First-principles data

cubic ZrPtAuZn (space group No. 216) was studied in DFT-r2SCAN, where its heat of formation equals -0.69 eV per atom.

Within r2SCAN+rVV10, CsAt (space group Pm-3m) is found to have a calculated electronic band gap of 3.57 eV.